compound & symmetry & case & method & remark & energy of substitution [eV] \\
\hline
Cd3Se2Te & Imm2 & P substituting for Se, 1 in 10 & hybrid DFT (HSE06) & doubtful: it includes the strain energy of another functional's geometry & 2.57 \\
infinite-layer SrCuO2 & - & gold incorporated on the copper sublattice, 1-in-8 replacement & DFT (PBEsol) & - & 1.20 \\
PdCo3SiGe3 & #8 & indium incorporated on the palladium sublattice, 1-in-4 replacement & DFT (PBEsol) & - & 1.86 \\
Fe2SnBiO6 & R3 & Ir substituting for Fe (3-fold site), 1 in 8 & DFT (PBEsol) & not the ground state & 1.54 \\
Sc4BiAs2 & #11 & tin incorporated on the bismuth sublattice, 1-in-4 replacement & hybrid DFT (HSE06) & - & 0.26 \\
silver gallium telluride & #122 & germanium incorporated on the gallium sublattice, 1-in-8 replacement & DFT (LDA) & - & 1.33 \\
SrPtPd2As & C2/m & Mg substituting for Sr, 1 in 6 & DFT (r2SCAN) & - & 1.71 \\
Ti2ZrMoSe8 & - & sulfur incorporated on the selenium sublattice (next to 1 Mo and 2 Ti) in a sheet, 1-in-16 replacement & DFT (PBEsol) & - & -0.35 \\
K2ScRuO6 & Fm-3m & Lu substituting for Sc, 1 in 4 & hybrid DFT (HSE06) & doubtful: it includes the strain energy of another functional's geometry & 0.24 \\
tetra-auricupride (AuCu) & - & gallium incorporated on the copper sublattice, 1-in-16 replacement & DFT (r2SCAN) & - & -0.19 \\
Sn3S3Se2Te & P1 & Sb substituting for Te, 1 in 4 & SG4 & doubtful: it includes the strain energy of another functional's geometry & 0.53 \\
mitrofanovite Pt3Te4 & #166 & ruthenium incorporated on the platinum sublattice (next to 6 Te), 1-in-12 replacement & PET-OMat-S (machine-learned potential) & - & 0.80 \\
K4Ru2OCl10 & I4/mmm & Te substituting for Cl (1-fold site), 1 in 20 & DFT (r2SCAN) & - & 2.29 \\
stannite Cu2HgSiTe4 & I-42m & Ag substituting for Si, 1 in 5 & optB86b-vdW & doubtful: it includes the strain energy of another functional's geometry & 0.71 \\
LaAuCuGa2 & #67 & lithium incorporated on the gold sublattice, 1-in-6 replacement & DFT (r2SCAN) & - & 0.36 \\
magnesium aluminum oxide & #63 & arsenic incorporated on the aluminum sublattice, 1-in-20 replacement & TM & doubtful: it includes the strain energy of another functional's geometry & 6.82 \\
Ti3Al & P63/mmc & Rh substituting for Ti, 1 in 18 & DFT (PBEsol) & - & -0.58 \\
Cu2ZnSnS4 & I-4 & Ge substituting for Zn, 1 in 4 & r²SCAN+rVV10 & - & 2.59 \\
CsLi2H3O3 & #11 & selenium incorporated on the oxygen sublattice (site 2 of 3), 1-in-12 replacement & DFT (r2SCAN) & - & 2.67 \\
A15 V3Co & - & arsenic incorporated on the cobalt sublattice, 1-in-8 replacement & hybrid DFT (HSE06) & - & -1.30 \\
TiSnSe4 & #164 & tantalum incorporated on the titanium sublattice, 1-in-6 replacement & DFT (LDA) & doubtful: it includes the strain energy of another functional's geometry & 0.97 \\
Hf2Ni12P7 & #174 & titanium incorporated on the hafnium sublattice (15-fold site), 1-in-4 replacement & r²SCAN-L & doubtful: it includes the strain energy of another functional's geometry & 0.39 \\
ordered In0.25Al0.75P0.5As0.5 & #156 & selenium incorporated on the phosphorus sublattice (next to 1 Al and 3 In), 1-in-18 replacement & DFT (PBEsol) & - & 0.42 \\
eta2-AlCu & - & palladium incorporated on the copper sublattice (site 2 of 3), 1-in-15 replacement & DFT (r2SCAN) & - & -1.24 \\
fluorite-type cobalt disilicide & #225 & niobium incorporated on the silicon sublattice, 1-in-16 replacement & DFT (PBEsol) & - & 0.75 \\
NbVO5 & #62 & zirconium incorporated on the niobium sublattice, 1-in-4 replacement & DFT (PBEsol) & - & 0.37 \\
Mo2RhCo5 & Amm2 & Nb substituting for Mo (site 1 of 2), 1 in 8 & DFT (PBEsol) & - & -0.62 \\
RuNi3Si8 & #69 & indium incorporated on the silicon sublattice, 1-in-16 replacement & DFT (PBEsol) & - & 1.42 \\
NbAu2 & #191 & germanium incorporated on the gold sublattice, 1-in-18 replacement & hybrid DFT (HSE06) & - & 0.83 \\
MgLa2CBi & P4/mmm & Sn substituting for Mg, 1 in 6 & DFT (r2SCAN) & doubtful & 0.54 \\
L12 Pt3Sn & - & gold incorporated on the tin sublattice, 1-in-8 replacement & SevenNet-l3i5 (machine-learned potential) & - & 1.61 \\
Ca6SnO8 & Fm-3m & S substituting for O (6-fold site), 1 in 16 & MACE-MPA-0 (machine-learned potential) & - & 3.64 \\